{"compound": "adsorbed O atom on NiSi(111) with mixed Ni–Si termination", "method": "RPBE//rev-vdW-DF2", "remark": "the same calculation in rev-vdW-DF2 missed its lab check", "formation energy (against H2O(g) and H2(g)) [eV]": -0.91}
{"compound": "adsorbed NbCl on Si-terminated NbSi2(10-12)", "method": "optB88-vdW//rev-vdW-DF2", "remark": "the same calculation in rev-vdW-DF2 missed its lab check", "formation energy (against Nb(s), HCl(g) and H2(g)) [eV]": -1.95}
{"compound": "adsorbed MoCl2 on Si-terminated Mo3Si(110)", "method": "optB88-vdW//rev-vdW-DF2", "remark": "the same calculation in rev-vdW-DF2 missed its lab check", "formation energy (against Mo(s), HCl(g) and H2(g)) [eV]": -2.18}
{"compound": "SiCl3 adsorbate on the silicon-terminated (111) face of C54-structured TiSi2 already covered by 8.8 additional silicon atoms per square nanometer", "system": "1.36 nm² cell", "method": "rev-vdW-DF2", "remark": "this method missed its lab check on clean surfaces", "formation energy (against HCl(g), SiH4(g) and H2(g)) [eV]": -3.18, "change in adsorption energy from the clean surface (positive if weaker) [eV]": 0.08}
{"compound": "one absorbed water molecule (undissociated or split into a hydroxyl pair) in an amorphous oxide with cation ratio In:Ga:Zn = 4:1:1", "system": "mean over sites beside voids, Fermi level at the conduction band minimum, against water vapour", "method": "HSE06 (relaxed in HSE06)", "remark": "a learned potential made the glass; not checked against measurements, and a related check on crystals missed; without dispersion", "formation energy (charge 0, as two hydroxyls) [eV]": -1.14, "formation energy (charge 0, as a whole molecule) [eV]": -0.48}
{"compound": "substitutional N at the O site in a-InGaZnO with In:Ga:Zn = 10:1:1", "system": "at an O site originally bonded to In at 2.09 Å, In at 2.15 Å, In at 2.26 Å, In at 2.42 Å, Fermi level at the conduction band minimum, against ½N2 and ½O2", "method": "DD-PBE0", "remark": "a learned potential made the glass; not checked against measurements, and a related check on crystals missed; one site in one model", "formation energy (charge -1) [eV]": 3.72}
{"compound": "(O2)_i in a-InGaZnO4 (3 K/ps quench)", "system": "at a site beside a void where it rests at charge 0 as a triplet O2 molecule, with O bonded to no metal, and O bonded to no metal, Fermi level at the conduction band minimum, against O2 gas", "method": "DD-PBE0", "remark": "a learned potential made the glass; not checked against measurements, and a related check on crystals missed; without dispersion; one site in one model", "formation energy (charge 0) [eV]": 0.89, "formation energy (charge -1) [eV]": -0.12, "formation energy (charge -2) [eV]": -0.87}
{"compound": "V_C near the interface of 4H-SiC with SiO2 on both polar c-plane faces", "system": "3.1 Å into the 4H-SiC from interface 2, the C face, (000-1), of 4H-SiC against SiO2, at a site bonded to 4 Si, Fermi level at the VBM of 4H-SiC, against graphite", "method": "HISS", "remark": "one site in one model; not checked against measurements", "formation energy (charge +2) [eV]": 1.45, "formation energy (charge +1) [eV]": 3.07, "formation energy (charge -1) [eV]": 7.84, "formation energy (charge -2) [eV]": 11.09}
{"compound": "atomic Si adsorbed on Co/Si-terminated CoSi(100) precovered with 14.1 Si per nm²", "system": "1.56 nm² cell", "method": "RPBE//rev-vdW-DF2", "remark": "the same calculation in rev-vdW-DF2 missed its lab check on clean surfaces; an adsorbed state may be short-lived", "formation energy (against SiH4(g) and H2(g)) [eV]": 0.13}
{"compound": "CH3C(ads) on Si-terminated MoSi2(112), tetragonal phase", "method": "rev-vdW-DF2", "remark": "this method missed its lab check", "formation energy (against CH4(g) and H2(g)) [eV]": 1.38}
{"compound": "Rh(CH3C(CH2)CH3)(CO)2 adsorbed on Al/Rh-terminated RhAl(110)", "method": "r²SCAN+rVV10//rev-vdW-DF2", "remark": "the same calculation in rev-vdW-DF2 missed its lab check", "formation energy (against Rh(s), CH4(g), H2O(g) and H2(g)) [eV]": 5.06}
{"compound": "IrO adsorbed on O-precovered Ir(111) with 7.8 O atoms per nm²", "system": "1.03 nm² cell", "method": "rev-vdW-DF2", "remark": "this method missed its lab check on clean surfaces", "formation energy (against Ir(s), H2O(g) and H2(g)) [eV]": 2.50, "change in adsorption energy from the clean surface (positive if weaker) [eV]": 1.23}
{"compound": "AlH(CH2CHCH2) on Al/Ni-terminated NiAl(110)", "method": "optB88-vdW//rev-vdW-DF2", "remark": "the same calculation in rev-vdW-DF2 missed its lab check", "formation energy (against Al(s), CH4(g) and H2(g)) [eV]": 2.02}
{"compound": "RhCp(CO) adsorbed on Rh(211)", "method": "rev-vdW-DF2", "remark": "this method missed its lab check; some starts fell apart, so it may be short-lived", "formation energy (against Rh(s), CH4(g), H2O(g) and H2(g)) [eV]": 4.49}
{"compound": "cyclic fragment cyclo[CH2CH2CH2CH2CH2CH2CH2CH] on the Si-terminated IrSi(011) slab (cell axes b < a < c)", "method": "RPBE//rev-vdW-DF2", "remark": "the same calculation in rev-vdW-DF2 missed its lab check", "formation energy (against CH4(g) and H2(g)) [eV]": 7.21}
{"compound": "TiN adsorbed on N/Ti-terminated TiN(100)", "method": "RPBE//rev-vdW-DF2", "remark": "the same calculation in rev-vdW-DF2 missed its lab check", "formation energy (against Ti(s), NH3(g) and H2(g)) [eV]": 1.47}
{"compound": "one added water molecule (whole or as two hydroxyls) in amorphous In-Ga oxide (In:Ga = 1:2)", "system": "at a site beside a void where it rests at charge 0 as two hydroxyls, with O bonded to In at 2.12 Å, In at 2.17 Å, and O bonded to Ga at 1.93 Å, In at 2.19 Å, Fermi level at the conduction band minimum, against water vapour", "method": "DD-PBE0", "remark": "a learned potential made the glass; not checked against measurements, and a related check on crystals missed; without dispersion; one site in one model", "formation energy (charge 0) [eV]": -0.74}
{"compound": "adsorbed H atom on CoAl(110) with mixed Al–Co termination", "method": "r²SCAN+rVV10//rev-vdW-DF2", "remark": "the same calculation in rev-vdW-DF2 missed its lab check; the slab's lower magnetic state isn't used", "formation energy (against H2(g)) [eV]": -0.85}
{"compound": "H at an interstitial site in amorphous In-Ga-Zn oxide (In:Ga:Zn = 1:3:6 at. ratio)", "system": "mean over 14 sites with 2 Zn around the site, Fermi level at the conduction band minimum, against ½H2", "method": "HSE", "remark": "a learned potential made the glass; not checked against measurements", "formation energy (charge -1, counting only the hydride at -1) [eV]": 0.71}
{"compound": "CH2CH2OH adsorbed on Cu(111)", "method": "r²SCAN+rVV10//rev-vdW-DF2", "remark": "the same calculation in rev-vdW-DF2 missed its lab check", "formation energy (against CH4(g), H2O(g) and H2(g)) [eV]": 2.16}
{"compound": "MoO2N adsorbed on Mo/N-terminated β-Mo2N(001)", "method": "r²SCAN+rVV10//rev-vdW-DF2", "remark": "the same calculation in rev-vdW-DF2 missed its lab check", "formation energy (against Mo(s), NH3(g), H2O(g) and H2(g)) [eV]": -2.04}
{"compound": "adsorbed CH3CHCH on Si-terminated Mo5Si3(110)", "method": "RPBE//rev-vdW-DF2", "remark": "the same calculation in rev-vdW-DF2 missed its lab check", "formation energy (against CH4(g) and H2(g)) [eV]": 3.07}
{"compound": "CHCO/Ru(0001)", "method": "r²SCAN+rVV10//rev-vdW-DF2", "remark": "the same calculation in rev-vdW-DF2 missed its lab check", "formation energy (against CH4(g), H2O(g) and H2(g)) [eV]": 2.25}
{"compound": "fluorine substituting for oxygen in amorphous indium gallium oxide with In:Ga = 2:1", "system": "at an O site originally bonded to Ga at 1.92 Å, Ga at 1.93 Å, In at 2.12 Å, In at 2.17 Å, Fermi level at the conduction band minimum, against ½F2 and ½O2", "method": "HSE", "remark": "a learned potential made the glass; not checked against measurements; one site in one model", "formation energy (charge +1) [eV]": -0.76, "formation energy (charge -1) [eV]": 2.23}